double perovskite La₂CoFeO₆ (space group R3̄), (101̄1) surface plane, a half layer of LaO termination above O and Co, from the bulk band edges
functional: r2SCAN+U
ionization energy: 5.20 eV

Rb4Mg3H10 (space group Cmce), (110) surface, ending in Rb over MgH2, from the bulk band edges
functional: DFT-HSE06
ionization energy: 4.96 eV

Mg3ZnTe4 (space group P-43m), (110) surface, ending in Mg2Te2 over MgZnTe2, from the bulk band edges
functional: r2SCAN+rVV10
ionization energy: 5.87 eV

GaAl₂As₃ (space group Cc), (0 1 0) surface plane, GaAlAs₂ termination above Al₂As₂, from the bulk band edges
functional: DFT-r2SCAN
ionization energy: 5.47 eV

alpha'-Sr2SiO4 (space group Pnma), (010) surface, ending in O over Sr2SiO2, from the bulk band edges
functional: DFT-HSE06
ionization energy: 6.42 eV

theta-Al2O3 (space group C2/m), (20-1) surface, ending in Al over O, from the bulk band edges
functional: DFT-HSE06
ionization energy: 9.12 eV

CaFe2O4-type BaGd₂O₄, (0 0 1) surface plane, O termination above O and Ba, from the bulk band edges
functional: DFT-r2SCAN
ionization energy: 4.90 eV

Sr₂FeUO₆ (space group P2₁/c), (0 1 0) surface plane, O termination above O, from the bulk band edges
functional: DFT-HSE06
ionization energy: 5.02 eV

Sc2Se3 (space group Fddd), (001) surface, ending in ScSe2 over Sc2Se2, from the bulk band edges
functional: DFT-HSE06
ionization energy: 5.56 eV

rock-salt LaN (space group Fm-3m), (100) surface, ending in LaN over LaN, from the bulk band edges
functional: DFT-HSE06
ionization energy: 3.22 eV

barytocalcite barium calcium carbonate, (1 0 0) surface plane, 3 O termination above Ca, from the bulk band edges
functional: DFT-r2SCAN
ionization energy: 5.96 eV

YBiO₄ (space group P2/c), (0 0 1) surface plane, a half layer of O termination above a half layer of O, O and YBi, from the bulk band edges
functional: DFT-r2SCAN
ionization energy: 7.91 eV

Ge₂TeSe (space group Pmc2₁), (1 0 0) surface plane, GeTe termination above GeSe, from the bulk band edges
functional: r2SCAN+rVV10
ionization energy: 4.65 eV

Ca5AgO6 (space group C2/m), (131) surface, ending in Ca5AgO6 over Ca5AgO6, from the bulk band edges
functional: DFT-r2SCAN
ionization energy: 3.96 eV

SrCaYRuO₆ (space group Pc), (0 1 1) surface plane, a half layer of Y termination above O, from the bulk band edges
functional: DFT-HSE06
ionization energy: 3.84 eV

sarcopside-type Ni3(PO4)2 (space group P21/c), (101) surface, ending in 2 O over P, from the bulk band edges
functional: r2SCAN+U
ionization energy: 8.45 eV